Calculated properties

Task: estimate the HSEsol result for cubic ordered Mg0.75Cd0.25Te in P-43m.
Answer: magnetic moment per atom 0.00 μB per atom

Task: estimate the DFT-r2SCAN result for rhombohedral Cu2TcBr6 in R-3.
Answer: incompressibility 14 GPa